First-principles data

Calculations on the (010) surface of Au3GaSn (P21/m) (6.3 Å film) with r2SCAN meta-GGA yield a mean nearest-neighbor separation of 2.624 Å, a film thickness measured between the outermost atomic centers of 5.044 Å and a minimum interatomic distance of 2.472 Å.

Calculations on scandium monogermanide(001) surface (Pnma) (thickness t = 5.4 Å) with HSE06 hybrid DFT (remark: doubtful: it includes the strain energy of another functional's geometry) yield a surface energy of 1.65 J/m².